Calculated properties

| crystal | space group | case | theory | result |
|---|---|---|---|---|
| monoclinic Na2ZnNiO4 | P2/c | - | r2SCAN meta-GGA | volume 10 Å³ per atom |
| trigonal ThCu2As2(01-11) surface | P-3m1 | - | r2SCAN meta-GGA | surface energy 0.6 J/m² |
| CuMg30InV16O72 | P3 | - | r2SCAN meta-GGA | volume 10 Å³ per atom |
| orthorhombic Ca7Zn4Ge6 | Cmmm | - | r2SCAN meta-GGA | volumetric mass density 4.06 g/cm3; formation energy with respect to competing phases 34 meV atom⁻¹; cohesive energy 3.20 eV/atom; electronic DOS g(EF) 0.25 per eV per atom |
| triclinic Sc3Ge6SbTe12 | P-1 | - | r²SCAN+rVV10 | volumetric mass density 5.80 g/cm3; formation energy with respect to competing phases 53 meV atom⁻¹; cohesive energy 3.67 eV/atom |
| orthorhombic CsCaAlTe3 | Cmcm | - | r²SCAN+rVV10 | volumetric mass density 4.32 g/cm3; formation energy with respect to competing phases 27 meV atom⁻¹; cohesive energy 3.66 eV/atom |
| hexagonal Ni3In2Sb | P6/mmm | - | r2SCAN meta-GGA | shear modulus of elasticity 46 GPa; elastic modulus 121 GPa |
| Cs8HfMo6O24 | C2/m | - | r2SCAN meta-GGA | total magnetic moment per atom 0.0 μB/atom |
| trigonal AlSn2I3Cl4 | P-3 | - | HSE06+D3 | E_form -1.0 eV/atom |
| triclinic In15IrV15AsO64 | P1 | - | r2SCAN meta-GGA | formation energy with respect to competing phases 58 meV atom⁻¹ |
| orthorhombic MgHf3Zn2Al18 | Pmmm | - | r2SCAN meta-GGA | shear modulus of elasticity 62 GPa; elastic modulus 155 GPa |
| cubic LiPtPb(110) surface | F-43m | - | r²SCAN+rVV10 | work function φ 3.9 eV |
| Ho2ScHfRe6Os2 | P3m1 | (0001) surface | DFT (PBEsol) | surface energy 2.6 J/m² |
| monoclinic Au5Zn(001) surface | C2/m | - | r2SCAN meta-GGA | surface energy 0.8 J/m² |
| trigonal Sc3HfHgB7(0001) surface | P-3m1 | - | r2SCAN meta-GGA | surface energy 0.8 J/m² |
| trigonal Mg10(CN2)9BrCl | P-3m1 | - | r²SCAN+rVV10 | barrier height for layer gliding 0.84 meV/Å^2 |
| rhombohedral Ga3AsO6 | R3m | - | r²SCAN+rVV10 | bulk modulus 127 GPa |
| monoclinic CsCuTeS7 | P21 | - | r²SCAN+rVV10 | volume 28 Å³ per atom |
| orthorhombic Zn2InNbN4 | Pmn21 | - | HSE06 hybrid DFT | computed smallest direct gap 3.37 eV; computed electronic band gap Eg with SOC included 3.15 eV |
| orthorhombic LaAlN2 | Pmmn | - | r²SCAN+rVV10 | volume 13 Å³ per atom |
| tetragonal Mn3N | P4/nmm | - | r2SCAN meta-GGA | maximum magnetic moment on an individual atom 3.44 Bohr magnetons; magnetisation μ0M 0.00 T; magnitude of the spin polarisation P at the Fermi energy 0.00 % |
| rhombohedral Mo26Sb | R-3m | - | r2SCAN meta-GGA | E_form 0.1 eV/atom |
| monoclinic Ba4Be3SiO6N2(100) surface | C2 | - | r²SCAN+rVV10 | χ (semilocal DFT) -1.75 eV; ionization potential (semilocal DFT) 1.66 eV |
| CuV2O6 | Cmce | - | HSE06 hybrid DFT | computed band gap 2.6 eV |